{"formula": "HfVS2Te2", "sg": "P2/m, monoclinic", "case": "free-standing 2D crystal, 1 layer", "xc": "HSEsol", "calculated band gap [eV]": 0.00}
{"formula": "MgTiZn2", "sg": "Fm-3m", "xc": "mBEEF", "calculated band gap [eV]": 0.00}
{"formula": "TaMoN", "sg": "R3m", "case": "(11-20) surface, 4.4 Å film", "xc": "GGA-PBEsol", "calculated band gap [eV]": 0.00}
{"formula": "YIrSi(010)", "sg": "Pnma, orthorhombic", "case": "6.3 Å film", "xc": "TASK", "calculated band gap [eV]": 0.00, "experiment": "bulk YIrSi (Pnma): band gap = 0 eV (a metal, no gap)"}
{"formula": "Ti2MoGa2(101)", "sg": "P4/mbm, tetragonal", "case": "12.1 Å film", "xc": "BEEF-vdW", "calculated band gap [eV]": 0.00}
{"formula": "SrIr2Si2", "sg": "I4/mmm, tetragonal", "xc": "HSE", "calculated band gap [eV]": 0.00}
{"formula": "Lu2GeTe", "sg": "I-42d", "xc": "GGA-PBEsol", "calculated band gap [eV]": 0.33}
{"formula": "Sc2Ru3Al", "sg": "Cmmm, orthorhombic", "xc": "r²SCAN", "calculated band gap [eV]": 0.00}